Measurements on Sn2S3 (Pnma) find an ionisation energy of 4.66 eV (single crystal, 300 K, XPS) and an electron affinity of 3.56 eV (single crystal, 300 K, XPS and IPES).
Q: What does r2SCAN+rVV10 give for the (001) surface of ottemannite Sn2S3 in Pnma?
A: The semilocal ionisation energy is 5.20 eV and the semilocal electron affinity is 4.55 eV.

Q: What does r2SCAN+rVV10 give for TlZnGaS₄ in I4̄, No. 82?
A: The volume is 22.8 Å³ per atom.

Q: What does r2SCAN+rVV10 give for Rb₂LiBi in Cmcm, No. 63?
A: The theoretical least direct gap is 0.95 eV.

Task: estimate the r2SCAN meta-GGA result for Ni₂RuZnGa₂ in Cmmm, No. 65.
Answer: net magnetic moment 0.00 μB per atom

Q: What does our DFT code (PBEsol) give for Si: silicon with 1 O and 3 H added, in charge state −1, structure a112f6?
A: The energy from the start is -0.50 eV.

Q: What does r2SCAN+rVV10 give for HgSnAs₂ in I4̄2d, No. 122?
A: The formation energy is -0.04 eV per atom.

Task: estimate the band alignment in G0W0 (on r2SCAN's bands) result for a NbOCl₂F(100) slab in Cmcm, No. 63.
Answer: ionisation energy by G0W0 at the most stable face 9.66 eV and electron affinity by G0W0 6.03 eV

Q: What does r2SCAN meta-GGA give for CoNiSi in Pnma, No. 62?
A: The net magnetic moment is 0.21 μB per atom.

Q: What does r2SCAN+rVV10 give for an AcS(213̄0) slab in P6₃/mmc, No. 194?
A: The work function is 2.95 eV.

Q: What does golden rule with model ε(q) on k·p from HSE with spin-orbit coupling, exact exchange interpolated by composition give for GaIn₃Sb₄ under −2% strain?
A: The log10 of the direct electron Auger coefficient Cn is -26.75 cm⁶/s.

Task: estimate the VASP (PBEsol with hybrid band edges) result for Zn- and Te-doped GaSb (N_Zn = 10^20.4 cm⁻³, N_Te = 10^20.3 cm⁻³, T_growth = 700 °C, anion share = 0.9).
Answer: log10 of the holes per cm³ 19.71, log10 of the compensating charge per cm³ 19.9, log10 of the solubility per cm³ 20.69 and supersaturation -0.0843 eV

Q: What does VASP (PBE) give for MoC on 2.5 nm HfO2 and 0.7 nm SiO2, cap plane with 2 Sc?
A: The threshold voltage is 0.342 V, the log10 of the gate leakage is -7.34 A/cm², the channel charge is 4.68 10¹²/cm² and the effective work function is 4.56 eV.